1. Pd6La2B(0001) surface in P-3m1, no. 164, 5.3 Å film: r2SCAN electronic DOS in a window of about ±0.2 eV centered on the Fermi energy 0.337 states/eV per atom
2. Au5Cu in P-62m, Ag substituting for Au (next to 9 Au and 3 Cu), 1 in 30: r2SCAN unit-cell edge length a 4.960 angstrom, length of lattice vector c 4.708 angstrom, average bond length at the dopant site (12 nearest neighbors) 2.873 angstrom, per-atom volume change ΔV/V_0 -0.081 %
3. Ti2AlC in R-3m, neutral Al vacancy, 28-atom cell, from the pure elements: PBEsol E_form 2.31 eV
4. Al4Ni3Rh(110) surface in P4/mmm, no. 123, 6.1 Å film: PBEsol electronic DOS in a window of about ±0.2 eV centered on the Fermi energy 0.543 states/eV per atom
5. GaRuSr2N in P4/mmm, no. 123, neutral missing N atom, 30-atom cell: r2SCAN electronic DOS in a window of about ±0.4 eV centered on the Fermi energy 0.570 states/eV per atom
6. SnZr2(001) surface in Pnma, no. 62, 9.1 Å film: r2SCAN ⟨d_NN⟩ 2.971 angstrom, z_max − z_min of the slab's atomic positions 7.608 angstrom, shortest interatomic contact 2.917 angstrom
7. Ag2ZrCl6 in R-3, (0001) surface, 17.5 Å film: HSE06 computed E_g^dir 3.993 eV
8. AlGaZnSc in Pmmm, no. 47, neutral Al antisite on the Ga site, 32-atom cell: PBEsol electronic DOS in a window of about ±0.4 eV centered on the Fermi energy 0.321 states/eV per atom